Computed values

tetragonal KN3(001)/cubic CdSe(100) | r2SCAN+rVV10 with HSE06 band edges | band offset VBM(KN3) − VBM(CdSe) -0.348 eV | band offset CBM(KN3) − CBM(CdSe) 3.78 eV
cubic BaZrO3(100)/cubic Sc2O3(100) | r2SCAN+rVV10 with HSE06 band edges | band offset VBM(BaZrO3) − VBM(Sc2O3) 0.294 eV | band offset CBM(BaZrO3) − CBM(Sc2O3) -0.712 eV
rhombohedral Ni3S2(01-12) deposited on orthorhombic P(010) | r2SCAN+rVV10 with HSE06 band edges (remark: this method failed a lab check: a barrier's change between two metals on one substrate) | Ec − EF at the interface 0.422 eV | EF − Ev at the interface -0.0292 eV
Pbcm CaNb2O4(010) on I-42d CuAlS2(101) | r2SCAN+rVV10 with HSE06 band edges | band offset VBM(CaNb2O4) − VBM(CuAlS2) 2.01 eV | band offset CBM(CaNb2O4) − CBM(CuAlS2) 0.964 eV
fcc Al(111) grown on orthorhombic KAuO2(011), lattice match 2 | r2SCAN+rVV10 (remark: this method failed a lab check: work of separation) | ideal work of separation 3.70 J/m²
P-3m1 CaCd2P2(0001) on R-3m Ca2AsI(0001) | r2SCAN+rVV10 with HSE06 band edges | band offset VBM(CaCd2P2) − VBM(Ca2AsI) 1.11 eV | band offset CBM(CaCd2P2) − CBM(Ca2AsI) 0.626 eV
fcc Al(111) deposited on monoclinic V2O5(001) | r2SCAN+rVV10 with HSE06 band edges (remark: this method failed a lab check: a barrier's change between two metals on one substrate) | Ec − EF at the interface 0.300 eV | EF − Ev at the interface 2.53 eV
fcc Au(111) grown on β-Ba2TiO4(10-1) | r2SCAN+rVV10 (remark: this method failed a lab check: work of separation) | ideal work of separation 0.871 J/m²
I4/mcm TlInTe2(100) on P-3m1 BaMg2P2(0001) | r2SCAN+rVV10 with HSE06 band edges | band offset VBM(TlInTe2) − VBM(BaMg2P2) -0.737 eV | band offset CBM(TlInTe2) − CBM(BaMg2P2) -1.58 eV
cubic SnSc3O (Pm-3m) | r2SCAN | mean atomic volume 17.4 Å^3/atom
trigonal ZrS2(0001)/monoclinic LaTaO4(011) | r2SCAN+rVV10 with HSE06 band edges | band offset VBM(ZrS2) − VBM(LaTaO4) 1.63 eV | band offset CBM(ZrS2) − CBM(LaTaO4) -1.70 eV
Hf3C2S (P63/mmc) | r2SCAN | work of adhesion Wad on Al(111) (r2SCAN) 0.74 J/m²
hexagonal InGaO3(0001)/rhombohedral CuAlO2(11-20), lattice match 2 | r2SCAN+rVV10 with HSE06 band edges | band offset VBM(InGaO3) − VBM(CuAlO2) -2.35 eV | band offset CBM(InGaO3) − CBM(CuAlO2) -2.55 eV
fcc Pt(100) grown on hexagonal NbAu2(11-20), lattice match 4 | r2SCAN+rVV10 | ideal work of separation 4.90 J/m² | shortest film–substrate distance 2.66 Å | ΔΦ (Pt relative to NbAu2) 0.714 eV
trigonal Pd3P2S8(0001)/orthorhombic SrZnO2(001) | r2SCAN+rVV10 with HSE06 band edges | band offset VBM(Pd3P2S8) − VBM(SrZnO2) -0.992 eV | band offset CBM(Pd3P2S8) − CBM(SrZnO2) -2.32 eV
4H-SiC covered by a-Be0.7Si0.3O1.3 | dielectric-dependent PBE0 (remark: a learned potential made the glass) | calculated band gap of the dielectric 8.56 eV
Ta(110) on Sc2O3(110) (bixbyite structure) | r2SCAN+rVV10 (remark: this method failed a lab check: a work of adhesion's change between two substrates) | ideal work of separation 1.83 J/m² | min(W_sep, 2γ_metal) 1.83 J/m² | wetting angle θ 111 deg
fcc Al(111) deposited on orthorhombic YAlO3(100) | r2SCAN+rVV10 with HSE06 band edges (remark: this method failed a lab check: a barrier's change between two metals on one substrate) | Ec − EF at the interface 2.63 eV | EF − Ev at the interface 4.73 eV
hexagonal SrPd5(10-10) deposited on rhombohedral KTbS2(10-14) | r2SCAN+rVV10 with HSE06 band edges (remark: this method failed a lab check: a barrier's change between two metals on one substrate; 4f levels left out) | Ec − EF at the interface 1.55 eV | EF − Ev at the interface 1.59 eV
SnO on HfSSe | r2SCAN+rVV10 with HSE06 band edges (remark: this method failed a lab check: barrier for holes) | band offset VBM(HfSSe) − VBM(SnO) 0.0269 eV
fcc Pt(110) grown on rhombohedral CsGeI3(11-20) | r2SCAN+rVV10 | shortest film–substrate distance 2.34 Å | interface dipole -0.0460 eV
film of NiAl(110) on LaScO3(001) | r2SCAN+rVV10 (remark: this method failed a lab check: a work of adhesion's change between two substrates) | ideal work of separation 1.57 J/m² | min(W_sep, 2γ_metal) 1.57 J/m² | wetting angle θ 102 deg
hexagonal Tl3Rh2Pr3 (P-62m) | r2SCAN | incompressibility 73 GPa
P63/mmc Ti2AlC(0001) on Ima2 Ca2Ga2O5(010), fit 2 | r2SCAN+rVV10 with HSE06 band edges (remark: this method failed a lab check: a barrier's change between two metals on one substrate) | Ec − EF at the interface 0.317 eV | EF − Ev at the interface 3.69 eV